DFT results

compound, symmetry, case, theory, remark, result
o-HfO2, "Pca21, orthorhombic", "defect pair of a titanium-for-hafnium substitution and an yttrium-for-hafnium substitution, charge 0, spin 1/2, about C1 symmetry, nucleus: O with 1 Ti at 1.88 Å, 1 Hf at 2.22 Å and 1 Y at 2.55 Å, 2.25 Å from the atom with the most spin", HSE06 hybrid DFT, "a lower, rearranged state exists; the electron may be partly the host's own", ¹⁷O A_iso -48.1 MHz; electron–nuclear dipolar coupling constant T for ¹⁷O (A∥ = A_iso + 2T) -59.8 MHz; electric quadrupole interaction constant eQV_zz/h of O-17 -5.56 MHz; asymmetry parameter η 0.67; net unpaired spin inside the atomic Voronoi polyhedron 0.377 electrons; s-projected spin magnetization within the atom's PAW sphere 0.009 electrons
tetragonal SrTiO3, "I4/mcm, tetragonal", "chromium-for-titanium substitution, charge -1, spin 3/2, about C1 symmetry, nucleus: O with 2 Ti at 1.89 to 2.03 Å and 3 Sr at 2.71 to 2.78 Å, 4.31 Å from the atom with the most spin, mean of 2 alike", r2SCAN on HSE06 geometries, some of the distortion may be the host's own; its structure isn't quite that of the measured centre; in a test radical the isotropic part was over 25% off the all-electron value, ¹⁷O A_iso -0.11 MHz; electron–nuclear dipolar coupling constant T for ¹⁷O (A∥ = A_iso + 2T) -0.25 MHz
theta-Al2O3, -, "defect pair of a fluorine-for-oxygen substitution and a gallium-for-aluminum substitution, charge 0, spin 1/2, on the Al site with 4 O at a mean 1.77 Å and the O site with 3 Al at a mean 1.83 Å, about Cs symmetry, nucleus: O with 3 Al at 1.77 to 1.88 Å, 3.46 Å from the atom with the most spin, mean of 2 alike", r2SCAN on HSE06 geometries, this charge is never the stable one; in a test radical the isotropic part was over 25% off the all-electron value, ¹⁷O A_iso -10.5 MHz; electron–nuclear dipolar coupling constant T for ¹⁷O (A∥ = A_iso + 2T) -0.99 MHz
MgO, -, "cobalt-for-magnesium substitution, charge +2, spin 1/2, about D3d symmetry, nucleus: O with 6 Mg at 2.09 to 2.12 Å, 3.62 Å from the atom with the most spin, mean of 2 alike", HSE06 hybrid DFT, -, ¹⁷O A_iso -1.44 MHz; electron–nuclear dipolar coupling constant T for ¹⁷O (A∥ = A_iso + 2T) -0.68 MHz; electric quadrupole interaction constant eQV_zz/h of O-17 -0.09 MHz; net unpaired spin inside the atomic Voronoi polyhedron 0.003 electrons; p-orbital spin population in the atom's PAW sphere 0.002 electrons
ordered Hf0.5Zr0.5O2, "Pc, monoclinic", "defect pair of a tungsten-for-hafnium substitution and a hydrogen interstitial defect, polar orthorhombic phase, Hf and Zr in alternate (001) planes, charge +1, spin 1, about C1 symmetry, nucleus: O with 1 H at 0.97 Å, 1 W at 2.13 Å, 1 Hf at 2.27 Å and 1 Zr at 2.36 Å, 2.13 Å from the atom with the most spin", HSE06 hybrid DFT, -, ¹⁷O A_iso 2.90 MHz; electron–nuclear dipolar coupling constant T for ¹⁷O (A∥ = A_iso + 2T) 1.24 MHz; electric quadrupole interaction constant eQV_zz/h of O-17 -5.71 MHz; asymmetry parameter η 0.44; net unpaired spin inside the atomic Voronoi polyhedron 0.045 electrons; s-projected spin magnetization within the atom's PAW sphere -0.001 electrons
baddeleyite (ZrO2), -, "defect pair of a lanthanum-for-zirconium substitution and a nitrogen-for-oxygen substitution, charge +3, spin 1/2, on the O site with 3 Zr at a mean 2.09 Å, about C1 symmetry, nucleus: O with 4 Zr at 2.11 to 2.29 Å, 2.56 Å from the atom with the most spin", PBEsol on HSE06 geometries, -, ¹⁷O A_iso -9.13 MHz; electron–nuclear dipolar coupling constant T for ¹⁷O (A∥ = A_iso + 2T) -3.28 MHz; electric quadrupole interaction constant eQV_zz/h of O-17 -0.86 MHz; net unpaired spin inside the atomic Voronoi polyhedron 0.020 electrons
hexagonal La2O3, P-3m1, "Ge on La's site next to interstitial O, charge +2, spin 1/2, about C1 symmetry, nucleus: O with 1 O at 1.32 Å and 3 La at 2.58 to 3.27 Å, part of the defect and with the most spin", DD-PBE0 on HSE06 geometries, -, ¹⁷O A_iso -40.9 MHz; electron–nuclear dipolar coupling constant T for ¹⁷O (A∥ = A_iso + 2T) -94.4 MHz; electric quadrupole interaction constant eQV_zz/h of O-17 16.3 MHz; net unpaired spin inside the atomic Voronoi polyhedron 0.530 electrons
zircon (ZrSiO4), -, "defect pair of a hydrogen interstitial defect and a hydrogen interstitial defect, charge +1, spin 1/2, about C1 symmetry, nucleus: O with 1 H at 0.99 Å, 1 Si at 1.69 Å and 2 Zr at 2.30 to 2.59 Å, 2.3 Å from the atom with the most spin", PBEsol on HSE06 geometries, this charge is never the stable one, ¹⁷O A_iso 3.13 MHz; electron–nuclear dipolar coupling constant T for ¹⁷O (A∥ = A_iso + 2T) -1.18 MHz; electric quadrupole interaction constant eQV_zz/h of O-17 -5.18 MHz; net unpaired spin inside the atomic Voronoi polyhedron 0.028 electrons